Calculated properties

compound	symmetry	functional	ΔEf [eV/atom]
Sc3In2N5	Immm	DFT (PBEsol)	-1.14